Computed values

DFT (r2SCAN) run on Al5HfZn2 [C2/m] finished: width of the energy range where the principal components of Re ε differ in sign = 0.00 eV, mean imaginary part of the interband dielectric function from 800 to 2500 nm = 50
DFT (r2SCAN) run on V4CoIr3 [I4/mmm] finished: logarithmic volume derivative of the magnetic moment = 4.31, bulk modulus (K) = 247 GPa
r2SCAN+U run on Na2O6PuY [R3] finished: magnitude of ms(Pu) with SOC = 1.14 μ_B
DFT (r2SCAN) run on EuCuIn4 [Cmcm] finished: width of the energy range where the principal components of Re ε differ in sign = 0.00 eV, mean imaginary part of the interband dielectric function from 800 to 2500 nm = 59